crystal, symmetry, system, theory, remark, "ideal tensile strength (ITS, first local maximum in true stress) [GPa]", theoretical strength as a fraction of the modulus of elasticity E
CdTe, "F-43m, #216", "in tension along [211], other stresses relaxed", r²SCAN, this method missed its lab check, 6.33, 0.159